DFT results

HSE06 predicts that AlGa4NP4 [P1] has a formation energy referenced to the I-4 phases of Al5NP4 and Ga5NP4 of -7.109 meV/atom.